Simulation summary

diamond cubic Si (Fd$\bar{3}$m), pair made of a substitutional aluminum dopant and a substitutional gold dopant (Al$_{Si}$–Au$_{Si}$), defect charge 0, total spin 1, approximate point group C3v by PBEsol on HSE06 geometries (remark: the ground state is unsure) -> summed spin population Σρ(Al) 0.04 electrons, summed spin population Σρ(Au) 0.25 electrons, summed spin population Σρ(Si) 1.71 electrons
the reaction SiH3CH3* → CH3* + SiH3* on Si-terminated tetragonal MoSi2(112) precovered with 6.5 CH3 per nm², 1.24 nm² cell by harmonic transition-state theory on optB88-vdW//rev-vdW-DF2 (remark: the same calculation in rev-vdW-DF2 missed its lab check on clean surfaces' barriers; the surface itself rearranges; the layer rearranges into a higher form than its reference, and a lower one may exist; the layer has a lower arrangement that the search missed; the barrier may be far too high, as the path may not begin at the reactant's lowest pose; counts from the reactant's rearranged layer; the top may be too high, as its layer is in a higher form than the reactant's; may include a further rebuilding of the surface) -> log10 of the site-normalized backward rate constant in s⁻¹ at unit coverages, 300 °C -7.5
($\bar{1}$11) facet of monoclinic HfO$_{2}$ hydroxylated to 2.3 terminal and 2.3 bridging OH sites per nm², band of the umbrella of CH3 bonded to C (one mode per cell) at the reacting site after the step O-H* + Si(nPr)Cl3 → O-Si(nPr)Cl2* + HCl, slab model with a cell area of 1.3 nm² by rev-vdW-DF2 (remark: such values missed their lab check in r2SCAN+rVV10; the product may have lower forms) -> wave number (harmonic) 1357 cm⁻¹
rhombohedral LaAlO$_{3}$, pair made of hydrogen in an interstitial position and hydrogen in an interstitial position (H$_{i}$–H$_{i}$), charge 0, Ci symmetry, local vibrational mode: the highest of 5, mainly a stretch of H-H by DFT-r2SCAN -> KE(H)/KE(mode) for one of the defect's two H atoms 0.50, E$_{kin}$(atom)/E$_{kin}$(mode) for the other of the two H atoms in the defect 0.50, polar angle θ of the displacement relative to c (other H of the two in the defect) 55 deg
splitting of the Ge-Ge bond by aqueous F⁻ in the Ge(GeH$_{3}$)(OH)$_{2}$-GeH$_{3}$ cluster representing germanium, 1 further explicit water, etchant at 1 mol/L, associative path by PBE0-D3(BJ)/SMD//B3LYP-D4 (remark: this method missed its lab check; with so few waters the separated reactants lie too high, so the etchant seems too reactive) -> G(product complex) − G(separated reactants) at 25 °C 8.4 kJ mol⁻¹
an extra Cs atom in amorphous La2O3, charge +1, mean over cells by DFT-r2SCAN (remark: a learned potential made the glass; a saddle is unconfirmed) -> Bader charge on the cesium (Cs) atom at the migration transition state 0.77 e, M$_{tot}$ (migration transition state) 0.0 μB, nearest-neighbour distance of Cs at the migration saddle point 2.57 Å, deformation energy of the glass at the diffusion transition state 2.66 eV
reaction CoCl2 + (CH3)2NNH2 → Co(CH3N(CH3)NH)Cl + HCl in the gas phase by PBE0-D3(BJ)//ωB97X-D3(BJ) (remark: the same calculation in ωB97M-V missed its lab check on transition metals' reaction enthalpies) -> enthalpy of reaction at 298 K 60.8 kJ mol⁻¹
nitrogen dangling bond with three Ga neighbours plus an added F atom, near the interface of SiO$_{2}$ grown on the polar faces of GaN, 1.1 Å into the GaN from its (000$\bar{1}$) nitrogen-face interface with SiO$_{2}$ (interface 2) by TASK (remark: one site in one model; a lower structure may be missing; the passivant doesn't stay bonded at the defect; the defect moves or rebonds away from this site; the same calculation in HSE06 missed its lab check) -> -1/-2 trap level above the GaN valence band edge 1.74 eV
bilayer of CdI$_{2}$-type ZnBr$_{2}$ on PtSe$_{2}$ with parallel layers in AbC/AbC stacking, bottom-up stacking notation, uppercase anions, strained into a commensurate 1×1 cell by rev-vdW-DF2 (remark: not checked against measurements; sensitive to the choice of valence shells) -> vertical distance between the nearest atomic planes of adjacent layers 3.127 Å
wurtzite GaN, pair made of gallium-site manganese and a nitrogen vacancy (Mn$_{Ga}$–V$_{N}$), charge +2, spin 3/2, about Cs symmetry, nucleus: Mn with 3 N at 1.90 to 1.91 Å, part of the defect and with the most spin by r2SCAN on HSE06 geometries (remark: transition-metal guests' couplings missed their lab check; may be spin-contaminated; the orbital term is left out, and may be large) -> ⁵⁵Mn Fermi contact parameter 35.6 MHz, dipolar part T of the ⁵⁵Mn hyperfine interaction (A∥ = a$_{iso}$ + 2T) -17.6 MHz
W-doped anatase TiO$_{2}$ (I41/amd) with 3.12% of the Ti sites substituted (9.1×10²⁰ cm⁻³), periodically repeated neutral dopants, lattice constants fixed at the undoped r2SCAN values, no SOC by TASK on r2SCAN geometries (remark: not checked against measurements) -> total magnetic moment per dopant 0.19 μB, W local moment 0.10 μB, spin magnetic moment on the atoms coordinating W -0.02 μB
Si dangling bond back-bonded to two Si and one O near the SiO$_{2}$/Si(001) interface, 1.2 Å into the Si from interface 1, total charge +1, reaction: Si-H + H in a bond of the channel → bare Si + H2 by HSE06 + transition-state theory with a kT/h prefactor (remark: one path at one site in one model; this method missed its lab check) -> zero-point-corrected log10 of the reverse reaction rate in s⁻¹ at 125 °C 3.2, zero-point-corrected log10 of the reverse reaction rate in s⁻¹ at 400 °C 7.4
alpha-Al$_{2}$O$_{3}$ (R$\bar{3}$c), aluminum-site niobium (Nb$_{Al}$), charge -1, spin 3/2, about C3 symmetry, nucleus: Al with 6 O at 1.87 to 1.98 Å, 2.68 Å from the atom with the most spin by DFT-HSE06 (remark: the isotropic part lacks core polarization) -> smallest-magnitude principal component of A(²⁷Al) -1.42 MHz, intermediate-magnitude principal component of A(²⁷Al) -4.51 MHz, principal ²⁷Al hyperfine coupling of largest magnitude -4.51 MHz
a-InGaZnO (In:Ga:Zn = 1:2:1), Ga atom (neighbours O at 1.83, 1.84 and 1.84 Å; H at 1.60 Å; nearest metal Zn at 2.93 Å; 1.6 Å from the defect) at an O vacancy holding two H (charge 0; as two H on metals; the missing O was bonded to 2 Ga and 1 Zn; nearest metals Zn at 1.7 Å, Ga at 1.9 Å, Ga at 2.1 Å, Ga at 3.1 Å and Zn at 3.3 Å) by HSE06 ΔSCF on r2SCAN geometries (remark: not checked against measurements; a learned potential made the glass) -> Ga 2p binding energy relative to the average for gallium in the defect-free film 0.28 eV
the reaction Zr(CH3O)(MeCp)* → Zr(CH3O)* + (MeCp)* on Al-terminated D023-ZrAl3(110) by RPBE//rev-vdW-DF2 (remark: this method puts whole depositions too far uphill) -> ΔE$_{rxn}$ (species adsorbed separately) 1.01 eV
the aqueous cleavage of the Si-O bond of SiF3-OHf(OH)3 (a cluster model of a silicate of Hf) by H3PO4, 3 further explicit waters, etchant at 1 mol/L, associative path by ωB97M-V/SMD//B3LYP-D4 (remark: this method missed its lab check; the metal has fewer neighbors than in many solids, so may react far more easily than its film; the metal may hold too few waters; forms with a further bridge, which can be much lower, were left out) -> ΔE‡_elec(gas) contribution to ΔG‡ (25 °C) 235.8 kJ mol⁻¹, ΔΔG‡_solv (continuum model, 25 °C) -175.5 kJ mol⁻¹, ZPE correction to the activation free energy at 25 °C -5.3 kJ mol⁻¹, ΔH‡_thermal (25 °C, excl. ZPE) 0.5 kJ mol⁻¹, entropy term (-TΔS) of the free energy barrier at 25 °C -1.1 kJ mol⁻¹
clean (110) surface of molybdenum, gain peak (mostly the rock of CH3 bonded to C) in the infrared difference spectrum (after less before, reacting groups only, field normal to the surface, 20 cm-1 line width) of the step SiH3(NiPr2) → SiH3* + NiPr2*, slab model with a cell area of 1.1 nm² by r2SCAN+rVV10 (remark: not checked against measurements; the product may have lower forms) -> gain in integrated IR intensity per cell, taken as that of one line of matching height 6.8 km/mol
monolayer PtSe2 on a polar monolayer of α-In2Se3-type Al2Se3, 1×1 on 1×1 cells, the polar layer strained to fit, the polar layer's dipole away from PtSe2, which lies on its sixfold side by rev-vdW-DF2 (remark: not checked against measurements) -> electrostatic potential difference (top vacuum minus bottom vacuum) -1.950 V
a-InGaZnO (In:Ga:Zn = 1:4:1), O atom (bonded to 2 In and 1 Ga; 3.94 Å from the defect) at interstitial H (charge +1; as a hydroxyl; nearest metals Ga at 2.2 Å, Zn at 2.4 Å, Ga at 2.7 Å, In at 2.8 Å and In at 2.9 Å) by DFT-r2SCAN (remark: such values missed their lab check; a learned potential made the glass) -> nuclear quadrupole coupling constant C_Q of ¹⁷O 5.94 MHz, EFG tensor asymmetry 0.13
dissociation of MoO$_{2}$Cl$_{2}$(AsH$_{3}$) into MoOCl$_{2}$(AsH$_{3}$) and O in the gas phase by CCSD(T)//ωB97X-D3(BJ) (remark: not checked against measurements; some of this molecule's thresholds have a large triples correction; a ground state's spin is unsure) -> bond dissociation energy (BDE) at 0 K 5.70 eV
a-In-Zn-O (cation ratio In:Zn = 2:1), O atom (bonded to 2 In and 1 Zn; 3.26 Å from the defect) at an O vacancy with one H 2.8 Å away (charge -1; as H on metal; the missing O was bonded to 3 In; the metals nearest to the vacant site are In at 1.4 Å, Zn at 2.0 Å, Zn at 2.4 Å, In at 2.5 Å and Zn at 3.2 Å) by HSE06 on r2SCAN geometries (remark: such values missed their lab check; a learned potential made the glass; the structure isn't a minimum in HSE06; it may ionize in a larger cell; metals trap two of the electrons, and in HSE06 such forms are almost never as stable as charge +1) -> nuclear quadrupole coupling constant C_Q of ¹⁷O 5.59 MHz
ordered Hf$_{0.5}$Zr$_{0.5}$O$_{2}$ (Pc), pair made of hafnium-site tungsten and an oxygen interstitial (W$_{Hf}$–O$_{i}$), polar orthorhombic phase, Hf and Zr in alternate (001) planes, charge -2, spin 1, about C1 symmetry, nucleus: Zr with 8 O at 2.06 to 2.87 Å, 3.51 Å from the atom with the most spin by DFT-HSE06 (remark: hardly checked against measurements for such a metal; the isotropic part lacks core polarization) -> anisotropic component (A∥ − A$_{iso}$)/2 of the ⁹¹Zr hyperfine tensor -0.32 MHz
water attack on the SiN_x model cluster Si(NH$_{2}$)$_{3}$-NH$_{2}$ in the aqueous phase with rupture of the Si–N bond, 2 additional explicit water molecules, pure water, associative mechanism by ωB97M-V/C-PCM//B3LYP-D4 (remark: this method missed its lab check; ωB97M-V's Si-N barriers are far below those from measured etch rates) -> free energy of activation ΔG$_{act}$ (25 °C, max. rise from reactants or any prior minimum) 82.2 kJ mol⁻¹, log10 of the Eyring rate constant per bond (s⁻¹) in pure water at 25 °C -1.6
α-quartz GeO$_{2}$, pair made of germanium-site aluminum and germanium-site silicon (Al$_{Ge}$–Si$_{Ge}$), charge 0, spin 1/2, about C1 symmetry, nucleus: Al with 4 O at 1.70 to 1.87 Å, part of the defect, 1.87 Å from the atom with the most spin by DFT-HSE06 (remark: HSE06, which gave the structure, may spread the hole too far) -> e²qQ/h of ²⁷Al 15.7 MHz, asymmetry parameter of the electric-field-gradient (EFG) tensor 0.41, net spin within the atom's Voronoi cell -0.012 electrons, integrated s spin density inside the atomic PAW sphere -0.003 electrons, p-projected spin magnetization within the atom's PAW sphere -0.006 electrons, d contribution to the site's PAW-sphere spin magnetisation -0.003 electrons
SiH$_{2}$I$_{2}$(ads) → SiH$_{2}$I(ads) + I(ads) on Si-terminated NiSi$_{2}$(111), PF$_{3}$-precovered at 1.7 nm⁻², periodic surface cell of 1.15 square nanometres by RPBE//rev-vdW-DF2 (remark: an adsorbed state may be short-lived; only an estimate, as no saddle converged) -> reverse reaction barrier with respect to separately adsorbed products 1.55 eV
ZrS$_{2}$ (P$\bar{3}$m1), 1T polytype, uniaxial tension along [0001], all other stress components relaxed by optB88-vdW -> σ$_{true}$ at 1% tensile strain 0.34 GPa, σ$_{true}$ at 2.5% tensile strain 0.76 GPa, σ$_{true}$ at 5% tensile strain 1.25 GPa, σ$_{true}$ at 7.5% tensile strain 1.51 GPa, σ$_{true}$ at 10% tensile strain 1.64 GPa, σ$_{true}$ at 12.5% tensile strain 1.69 GPa
bare C54-phase TiSi$_{2}$(001), Ti atom (in C6H18N3Ti; bonded to 3 N and H, and to 2 Si of the surface) of reacted TiCp(NMe2)3 (split into C6H18N3Ti (on Si and Ti) and C5H5 (on Ti)), surface coverage 0.64 nm⁻² by RPBE ΔSCF on r2SCAN+rVV10 geometries (remark: its lab check passed, but had no case like this; the thin slab distorts; the surface is metastable, as it has a lower form; other products may be lower; less sure for a transition metal in a compound) -> Ti 2p3/2 core-level shift with respect to the substrate line 1.06 eV
β-Si$_{3}$N$_{4}$, pair made of silicon-site carbon and silicon-site hafnium (C$_{Si}$–Hf$_{Si}$), spin-polarized, total moment 1 μB at charge state +1 and 0 μB at charge state 0, not the lowest-energy structure but a metastable one at charge state 0 by HISS (remark: such barriers missed their lab check, and real ones can be far lower) -> classical barrier for hole capture at charge state 0 (configuration-coordinate diagram) 0.08 eV, hole capture barrier from Marcus theory (initial charge state 0) 0.06 eV
isolated neutral Lu–Ta atom pair, lowest-energy electronic solution found, vs. two non-interacting atoms by scalar-relativistic PBE0 (remark: not checked against measurements; lacks spin-orbit coupling, which matters here) -> E$_{int}$ at R = 1.8 Å 4.167 eV, E$_{int}$ at R = 2 Å 0.465 eV, E$_{int}$ at R = 2.2 Å -0.851 eV
Ru (P6$_{3}$/mmc), under (11$\bar{2}$2)[$\bar{1}$$\bar{1}$23] shear, all other stress components relaxed by DFT-r2SCAN (remark: past the first instability in r2SCAN) -> min. phonon freq. (10.5% shear strain, small-supercell q-points, excl. Γ acoustic modes, imaginary if < 0) -3.17 THz, min. phonon freq. (14% shear strain, small-supercell q-points, excl. Γ acoustic modes, imaginary if < 0) -4.11 THz
α-cristobalite SiO$_{2}$(101) surface with 4.9 single silanol groups per nm², gain peak (mostly the antisymmetric deformation of CH3 bonded to Si) in the infrared difference spectrum (after less before, reacting groups only, field normal to the surface, 20 cm-1 line width) of the step O-H* + SiMe3(NEt2) → O-SiMe2(NEt2)* + CH4, slab model with a cell area of 1.6 nm² by r2SCAN+rVV10 (remark: not checked against measurements; the product may have lower forms) -> gain in integrated IR intensity per cell, taken as that of one line of matching height 6.5 km/mol
gaseous Fe(CO)3(py)⁺, quartet, cation of: tricarbonyl(pyridine)iron by PBE0-D3(BJ)//ωB97X-D3(BJ) (remark: a ground state's spin is unsure) -> relative electronic energy of the doublet state (quartet = 0) 0.02 eV